Computed values

Within HSE06 hybrid DFT, the vacancy–H complex (v_Hf–H_i) in baddeleyite-type HfO2 (remark: the host may rearrange around v_Hf–H_i(-5); v_Hf–H_i(-5) may not be converged; v_Hf(-4) may not be converged) is found to have a binding energy for E_F at the CBM (positive = bound) of 0.02 eV.

N on O's site next to a vacancy of Al in θ-Al2O3 (C2/m) was studied in HSE06 hybrid DFT (remark: N_O–v_Al can rearrange into a lower defect), where its binding energy for (N_O–v_Al)[+] from N_O[+] + v_Al[0] (positive = bound) equals 4.46 eV, its binding energy for (N_O–v_Al)[0] from N_O[+] + v_Al[-] (positive = bound) equals 3.18 eV and its binding energy for (N_O–v_Al)[2-] from N_O[0] + v_Al[2-] (positive = bound) equals 1.04 eV.

Within HSE06 hybrid DFT, the La–Y complex (LaHf–YHf) in ordered Hf0.5Zr0.5O2 (Pc) (ordered mixed crystal) is found to have a binding energy for E_F at midgap (positive = bound) of -0.18 eV, a binding energy for E_F at the CBM (positive = bound) of -0.18 eV and a binding energy for neutral defects (positive = bound) of 0.81 eV.

The As–Mg complex (AsSi–MgSi) in α-quartz SiO2 was studied in r2SCAN meta-GGA (remark: the host may rearrange around As_Si–Mg_Si(+1); the host may rearrange around Mg_Si(0)), where its binding energy for (As_Si–Mg_Si)[+] from As_Si[+] + Mg_Si[0] (positive = bound) equals 0.91 eV.

Within HSE06 hybrid DFT, the Cl–Sc complex (ClO–ScZr) in monoclinic ZrO2 (remark: the host may rearrange around Cl_O(+3)) is found to have a binding energy for (Cl_O–Sc_Zr)[2+] from Cl_O[3+] + Sc_Zr[-] (positive = bound) of 1.36 eV.

Within HSE06 hybrid DFT, a vacancy of Si next to a vacancy of Si in 4H-SiC (P63mc) (remark: v_Si–v_Si(-4) can rearrange into a lower defect; v_Si–v_Si(-4) may not be converged; v_Si can rearrange into a lower defect) is found to have a binding energy for (v_Si–v_Si)[4-] from v_Si[2-] + v_Si[2-] (positive = bound) of -1.36 eV.